DFT results

Formula  Symmetry  System  Functional  Remark  Result
Si (Fd-3m) doped with 1.56 at.% substitutional Sn (7.7×10²⁰ cm⁻³)  -  periodic dopants in the neutral charge state, lattice vectors of the r2SCAN-relaxed undoped host, spin-orbit effects omitted  LAK on r2SCAN geometries  not checked against measurements  conduction-band velocity normalised to the undoped value, after correction for supercell folding, at the energy to which one electron per dopant would fill the band 0.99; unfolded CB spectral weight at E_F assuming 1 e⁻ per dopant 98 %; tin admixture in the conduction band at the level reached if each dopant gave one electron 2.0 %; pre-doping CB weight on the replaced atom at E_F for 1 e⁻ per dopant 1.6 %
zinc-blende-type GaN alloyed with B at a cation fraction of 12.5%  -  stress-free, Ga42B6N48 SQS supercell, one configuration  r2SCAN+rVV10  -  mean q_B(Ga) 1.65 e; mean q_B(B) 2.20 e; mean q_B(N) -1.72 e
ZrO2  Pca21  interstitial Ni  HSE06  a lower state may be missing; less sure for a partly filled d or f shell; the host's gap may be too narrow; this method missed its lab check  (4+/3+) level relative to the valence band maximum 0.61 eV; (4+/3+) level's depth below the conduction band minimum 4.92 eV; (3+/2+) level relative to the valence band maximum 0.85 eV; (3+/2+) level's depth below the conduction band minimum 4.68 eV; (2+/+) level relative to the valence band maximum 2.87 eV; (2+/+) level's depth below the conduction band minimum 2.66 eV
amorphous In-Ga-Zn-O (In:Ga:Zn = 5:1:6)  -  O atom (bonded to 2 In and 1 Zn; 2.36 Å from the defect) at an O vacancy (charge 0; the missing O was bonded to 3 In; nearest metals In at 1.3 Å, In at 2.2 Å, In at 3.0 Å, Zn at 3.3 Å and In at 3.3 Å)  r2SCAN  such values missed their lab check; a learned potential made the glass; includes a lasting rearrangement of the glass  oxygen-17 quadrupolar coupling C_Q 4.97 MHz; electric-field-gradient (EFG) asymmetry η 0.56